Within SCAN+rVV10, Cl substituting for I (3-fold site) in CsTlI4 (space group P21/c) (1 in 16) is found to have a computed widest gap near the Fermi level of 2.051 eV and a computed gap between filled and empty levels of 1.379 eV.
Within DFT (PBEsol), Sr$_{2}$Ca$_{2}$S$_{3}$O (space group Imm2) is found to have a volume of 22.5 Å³/atom.
Within DFT (r2SCAN), ordered MoAs$_{0.5}$P$_{0.5}$ (space group Pmc2$_{1}$) is found to have a transverse speed of sound in a polycrystal of 3.538 km/s and an elastic Debye temperature of 470.9 K.
the Fe$_{2}$HfF$_{8}$(110) surface (space group I-42m) (3.5 Å film) was studied in hybrid DFT (HSE06) (remark: doubtful: the run may have ended in a false, metastable or unconverged electronic or spin state), where its electron affinity equals 4.73 eV.
The (100) surface of CoNi2Cu (space group I4/mmm) (7.0 Å film) was studied in DFT (PBEsol), where its mean distance to the nearest neighbour equals 2.410 Å, its distance between the film's outermost nuclei equals 5.378 Å and its shortest distance between two atoms equals 2.394 Å.
Within DFT (r2SCAN), the ScPtCu(100) surface (space group I4mm) (8.4 Å film) is found to have a work function of 3.78 eV.
Within DFT (r2SCAN), the Na$_{3}$AuO$_{2}$(100) surface (space group P4$_{2}$/mnm) (9.7 Å film) is found to have an electron affinity of 1.89 eV.
the InAlPSb(010) surface (space group Cc) (4.2 Å film) was studied in DFT (PBEsol), where its surface energy equals 0.52 J/m2.